DFT-HSE06 predicts that the (11-20) surface of Pt3NiAl5 in P3m1 (4.1 Å film) has a calculated energy gap of 0.0 eV.

HSEsol predicts that a (10-11)-oriented surface of NiTaSi in R-3m (6.6 Å thick film) has a calculated energy gap of 0.0 eV.